Se5 Zn4 (C2); r²SCAN+rVV10; density 5.24 g/cm³; energy above competing phases 51 meV/atom; cohesive energy 2.93 eV/atom
Ge1 Hf1 Ir4 Sb3 Ti3 (R3m); r2SCAN meta-GGA; density 11.00 g/cm³; energy above competing phases 37 meV/atom; cohesive energy 5.92 eV/atom; states at Fermi level 0.73 per eV per atom
K3Bi2InS6 (R-3m); r²SCAN+rVV10; density 4.52 g/cm³; cohesive energy 3.41 eV/atom
InGaAl2Sb4 (I-4); r²SCAN+rVV10; density 4.98 g/cm³; energy above competing phases 7 meV/atom; cohesive energy 3.26 eV/atom
CaLa2Cu2ZnSb4 (I-42d); r2SCAN meta-GGA; density 6.80 g/cm³; energy above competing phases 54 meV/atom; cohesive energy 3.78 eV/atom
B2 Be2 Ru1 Y1 (Pbam); r2SCAN meta-GGA; density 5.69 g/cm³; energy above competing phases 178 meV/atom; cohesive energy 5.44 eV/atom; states at Fermi level 0.25 per eV per atom
C18 Hg1 Si18 (P3m1); r2SCAN meta-GGA; density 3.87 g/cm³; energy above competing phases 38 meV/atom; cohesive energy 6.24 eV/atom
orthorhombic perovskite SrPbO₃; r2SCAN meta-GGA; density 7.70 g/cm³; energy above competing phases -21 meV/atom; cohesive energy 4.53 eV/atom; vs experiment: density = 7.79 g/cm³ (orthorhombic distorted perovskite)
CoPtSi (F-43m); r2SCAN meta-GGA; density 11.31 g/cm³; energy above competing phases 52 meV/atom; cohesive energy 5.52 eV/atom; states at Fermi level 0.39 per eV per atom
Co1 Po1 Ti1 (F-43m); r2SCAN meta-GGA; density 9.33 g/cm³; cohesive energy 3.87 eV/atom; states at Fermi level 0.337 per eV per atom
Be1 O3 Sn1 (Cmcm); r2SCAN meta-GGA; density 5.46 g/cm³; energy above competing phases 166 meV/atom; cohesive energy 5.26 eV/atom
TlPbF3 (R3m); r²SCAN+rVV10; density 7.71 g/cm³; energy above competing phases 62 meV/atom; cohesive energy 3.87 eV/atom
B4 Fe1 Mn1 Ni2 (Pmm2); r2SCAN meta-GGA; density 6.96 g/cm³; cohesive energy 5.55 eV/atom; states at Fermi level 0.353 per eV per atom
Ni1 O1 Pd2 Ti3 (Fd-3m); r2SCAN meta-GGA; density 7.80 g/cm³; energy above competing phases 108 meV/atom; cohesive energy 5.36 eV/atom; states at Fermi level 0.66 per eV per atom
C1 N2 O1 Sc4 (R-3m); r2SCAN meta-GGA; density 4.15 g/cm³; energy above competing phases 61 meV/atom; cohesive energy 6.61 eV/atom; states at Fermi level 0.05 per eV per atom
Be5Te4S (I-4); r2SCAN meta-GGA; density 4.70 g/cm³; energy above competing phases 41 meV/atom; cohesive energy 3.68 eV/atom
Ba13 Ge1 O14 (P2₁/m); r2SCAN meta-GGA; density 5.84 g/cm³; energy above competing phases 41 meV/atom; cohesive energy 5.17 eV/atom
Al1 Fe5 S8 (F-43m); DFT (PBEsol); density 4.68 g/cm³; energy above competing phases 116 meV/atom; states at Fermi level 0.53 per eV per atom
2H-CuInO₂; r²SCAN+U; density 6.37 g/cm³; energy above competing phases 10 meV/atom
Cd2 Cu1 S2 Sb2 Se4 Tl1 (I-42m); r2SCAN meta-GGA; density 5.61 g/cm³; energy above competing phases 28 meV/atom; cohesive energy 2.91 eV/atom
Ge1 K1 Sb1 (R3m); r²SCAN+rVV10; density 4.10 g/cm³; energy above competing phases 38 meV/atom; cohesive energy 2.93 eV/atom
Na2In2Sb7As (P21/m); r2SCAN meta-GGA; density 5.17 g/cm³; energy above competing phases 12 meV/atom; cohesive energy 2.55 eV/atom
Bi1 Cu1 (Pmma); r²SCAN+rVV10; density 10.45 g/cm³; energy above competing phases 78 meV/atom; cohesive energy 3.26 eV/atom; states at Fermi level 0.29 per eV per atom
As10 In13 K3 (R3m); r²SCAN+rVV10; density 5.17 g/cm³; energy above competing phases 71 meV/atom; cohesive energy 2.93 eV/atom
Ga1 Ir1 Se3 (R3m); r²SCAN+rVV10; density 7.56 g/cm³; energy above competing phases 35 meV/atom; cohesive energy 4.25 eV/atom
ordered K₀.₅Na₀.₅NbO₃ (R3); r2SCAN meta-GGA; density 4.50 g/cm³; energy above competing phases 14 meV/atom; cohesive energy 5.93 eV/atom; vs experiment: K0.5Na0.5NbO3 (alloy, monoclinic perovskite): density = 4.54 g/cm³ (ceramic, X-ray density, X-ray diffraction)
LaCoTeO6 (P312); r2SCAN meta-GGA; density 6.01 g/cm³; energy above competing phases -56 meV/atom; cohesive energy 5.13 eV/atom
Si1 Ti8 (I4/mmm); r2SCAN meta-GGA; density 4.60 g/cm³; energy above competing phases 78 meV/atom; cohesive energy 4.83 eV/atom; states at Fermi level 1.28 per eV per atom
ordered MgSn₀.₅Ge₀.₅P₂ (I-4); r2SCAN meta-GGA; density 3.21 g/cm³; energy above competing phases 7 meV/atom; cohesive energy 3.42 eV/atom
ScC (C2/c); r2SCAN meta-GGA; density 3.72 g/cm³; cohesive energy 6.38 eV/atom; states at Fermi level 0.296 per eV per atom; vs experiment: ScC (hexagonal): density = 3.577 g/cm³ (X-ray)
K2Se5 (C2/m); r2SCAN meta-GGA; density 3.94 g/cm³; energy above competing phases 27 meV/atom; cohesive energy 2.71 eV/atom
Al1 Li1 S4 Si1 (Pc); r2SCAN meta-GGA; density 2.13 g/cm³; energy above competing phases 19 meV/atom; cohesive energy 4.24 eV/atom